| Crystal | Symmetry | System | Method | Ground-state partial charge on boron from Bader analysis [e] |
|---|---|---|---|---|
| 4H-SiC | P63mc | B on Si's site next to B on Si's site, 4H polytype, charge 0, on the Si site with 4 C at 1.89 to 1.90 Å, atom: B with 3 C at 1.63 to 1.64 Å, part of the defect | r²SCAN | 1.78 |